First-principles data

1. orthorhombic MgPdAu<sub>6</sub> (space group Fmmm): r2SCAN formation energy -0.25 eV per atom
2. tetragonal Pt<sub>8</sub>Pd (space group I4/mmm), (110) face, film thickness 11.7 Å: r²SCAN+SOC (remark: doubtful: it includes the strain energy of another functional's geometry) surface energy 2.06 J/m²
3. rhombohedral Ir<sub>4</sub>Ni (space group R-3m): HSE06 density of states within about 0.2 eV of the Fermi level 0.733 states/eV per atom
4. rhombohedral RhCoPt<sub>2</sub> (space group R-3m): PBEsol net magnetic moment 0.55 μB per atom
5. cubic TaMn<sub>2</sub>Ge (space group Fm-3m), (110) face, film thickness 4.2 Å: HSE06 net magnetic moment 1.42 μB per atom
6. A15 Mo<sub>3</sub>Pt, Ti<sub>Mo</sub> center, 1 out of 24: PBEsol (remark: doubtful) substitution energy -1.05 eV
7. monoclinic BaPdIn (space group C2/m), (010) face, film thickness 4.7 Å: r²SCAN+SOC work function 3.03 eV
8. triclinic NbSe<sub>2</sub>Cl<sub>2</sub> (space group P-1), Mo<sub>Nb</sub> center, 1 out of 6: LDA net spin moment of the cell 1 μB, largest spin moment on one atom 0.833 μB
9. ZrPt2Si2 (space group Fmmm): PBEsol (remark: doubtful: the cells may differ in a second way, such as a distortion that only some of them made, so their differences needn't come from the stated change) density of states within about 0.4 eV of the Fermi level 0.561 states/eV per atom
10. tetragonal Cs<sub>2</sub>OsO<sub>2</sub>Cl<sub>4</sub> (space group I4/mmm), (100) face, film thickness 3.6 Å: r²SCAN+rVV10 surface energy 0.22 J/m²
11. BaMgPtGe2 (space group I-4m2), (100) surface, 8.8 Å film: r2SCAN mean distance to the nearest neighbour 2.709 Å, distance between the film's outermost nuclei 6.795 Å, shortest distance between two atoms 2.480 Å
12. tetragonal TiAg<sub>4</sub> (space group I4/m), (100) face, film thickness 6.4 Å: PBEsol computed band gap 0.00 eV
13. monoclinic BiAs<sub>3</sub>Se<sub>6</sub> (space group P2<sub>1</sub>/m), (010) face, film thickness 7.7 Å: LDA ionization potential 5.47 eV
14. triclinic Cs<sub>2</sub>Li<sub>2</sub>SeS (space group P-1): PBEsol (remark: doubtful: it relaxed to a cell whose proportions differ from the given one's by over 8%) volume 35.6 Å³ per atom
15. Ta<sub>2</sub>Mo<sub>3</sub>S<sub>10</sub>, neutral Mo<sub>Ta</sub> center (site 2 of 2) in a sheet, 30-atom supercell: optB88-vdW computed widest gap near the Fermi level 1.024 eV, computed gap between filled and empty levels 0.000 eV
16. monoclinic Sn<sub>2</sub>PtS<sub>6</sub> (space group C2/m), two-dimensional (2D) nanosheet, thickness 1 layer: r²SCAN+D3(BJ) ionization potential 6.61 eV